formula & symmetry & system & theory & result \\
\hline
orthorhombic aluminum tantalate & Pbcn & - & DFT (PBEsol) & longest distance from Al to its first shell of neighbours 1.919 Å \\
InGaAl2Sb4 & Pm & -1.5% uniaxial strain along [001] & DFT (PBEsol) & longest distance from Al to its first shell of neighbours 2.699 Å; mean transverse strain 0.413 % \\
Ni3Al4 & C2/m & +0.5% uniaxial strain along [010] & DFT (PBEsol) & longest distance from Al to its first shell of neighbours 2.495 Å \\
monoclinic In$_2$Al$_2$S$_5$O & C2 & [100] axis strained uniaxially by +1% & DFT (PBEsol) & longest distance from Al to its first shell of neighbours 2.042 Å; mean transverse strain -0.327 % \\
orthorhombic Ga$_2$AlAs$_3$ (gallium aluminum arsenide) & Imm2 & -0.8% isotropic strain within the (001) plane & DFT (PBEsol) & longest distance from Al to its first shell of neighbours 2.454 Å; strain normal to the (001) plane 0.768 % \\
orthorhombic ordered AlP$_{0.25}$As$_{0.75}$ & Amm2 & - & DFT (PBEsol) & longest distance from Al to its first shell of neighbours 2.465 Å \\
TiMoAl4 & Amm2 & -2% biaxial strain in the (010) plane & DFT (PBEsol) & longest distance from Al to its first shell of neighbours 2.849 Å; strain normal to the (010) plane 2.462 % \\
orthorhombic MnAl$_6$ & - & +1.5% isotropic strain within the (001) plane & DFT (PBE) & longest distance from Al to its first shell of neighbours 3.025 Å; strain normal to the (001) plane -1.038 % \\
monoclinic Ga$_2$Al$_2$GeO$_8$ & Cm & -0.8% isotropic strain within the (001) plane & DFT (PBE) & longest distance from Al to its first shell of neighbours 1.999 Å; strain normal to the (001) plane 0.543 % \\
monoclinic In$_2$Al$_2$N$_3$As & Cm & [010] axis strained uniaxially by +1.2% & DFT (PBEsol) & longest distance from Al to its first shell of neighbours 2.047 Å; mean transverse strain -0.362 % \\
monoclinic Rh-Cu-Al compound RhCu$_3$Al$_8$ & C2 & +2.4% isotropic strain within the (001) plane & DFT-LDA & longest distance from Al to its first shell of neighbours 3.286 Å; strain normal to the (001) plane -3.210 % \\
monoclinic AlNbO4 & C2/m & -4.5% biaxial strain in the (001) plane & DFT (PBE) & longest distance from Al to its first shell of neighbours 2.097 Å; strain normal to the (001) plane 3.846 % \\
monoclinic Cu$_2$InAlO$_4$ (copper indium aluminum oxide) & P2/m & [010] axis strained uniaxially by +1.5% & DFT (PBEsol) & longest distance from Al to its first shell of neighbours 1.994 Å; mean transverse strain -0.318 % \\
monoclinic ScGaAl$_2$N$_4$ (scandium gallium aluminum nitride) & Cm & under 10 GPa & DFT (PBE) & longest distance from Al to its first shell of neighbours 1.940 Å; change in volume -5.202 % \\
orthorhombic Ir-Cu-Al compound IrCu$_2$Al$_3$ & Cmmm & +3.6% isotropic strain within the (001) plane & DFT (r2SCAN) & longest distance from Al to its first shell of neighbours 3.082 Å; strain normal to the (001) plane -3.537 % \\
orthorhombic Mo-Al compound MoAl & Cmmm & [100] axis strained uniaxially by +3% & DFT (r2SCAN) & longest distance from Al to its first shell of neighbours 3.378 Å; mean transverse strain -1.066 % \\
monoclinic In$_2$Al$_3$P$_2$As$_3$ & Cm & [001] axis strained uniaxially by +2.4% & DFT (PBE) & longest distance from Al to its first shell of neighbours 2.521 Å; mean transverse strain -0.471 % \\
monoclinic ordered Sc$_{0.625}$Al$_{0.375}$N & Pm & -2.4% isotropic strain within the (001) plane & DFT (PBE) & longest distance from Al to its first shell of neighbours 2.168 Å; strain normal to the (001) plane 0.891 % \\
monoclinic Au-Al-Bi compound AuAl$_2$Bi$_2$ & C2/c & [001] axis strained uniaxially by -0.5% & DFT (PBEsol) & longest distance from Al to its first shell of neighbours 2.596 Å; mean transverse strain 0.149 % \\
Co2CuAl3 & C2/m & -1.2% biaxial strain in the (001) plane & DFT (PBE) & longest distance from Al to its first shell of neighbours 2.730 Å; strain normal to the (001) plane 0.854 % \\
orthorhombic Ba$_3$Al$_2$Si$_2$ (barium aluminum silicide) & Immm & -1% isotropic strain within the (001) plane & DFT (r2SCAN) & longest distance from Al to its first shell of neighbours 2.615 Å; strain normal to the (001) plane 0.670 % \\
orthorhombic ordered Sc$_{0.8}$Al$_{0.2}$N & Immm & +3% isotropic strain within the (001) plane & DFT (r2SCAN) & longest distance from Al to its first shell of neighbours 2.297 Å; strain normal to the (001) plane -1.135 % \\
β-GaAlO3 & C2/m & +3.6% biaxial strain in the (010) plane & DFT (PBE) & longest distance from Al to its first shell of neighbours 1.865 Å; strain normal to the (010) plane -1.626 % \\
InGa4Al3N8 & Cm & +3% uniaxial strain along [001] & DFT (PBE) & longest distance from Al to its first shell of neighbours 1.954 Å; mean transverse strain -0.704 % \\